[r²SCAN+rVV10] orthorhombic Fe3C (010)/monoclinic La2Si2O7 (001): shortest distance across = 1.91 Å, interface dipole = 0.99 eV
[r²SCAN+rVV10] Pnnm CuSe2(101) on Fm-3m GeTe(100): shortest distance across = 2.74 Å, interface dipole = 0.47 eV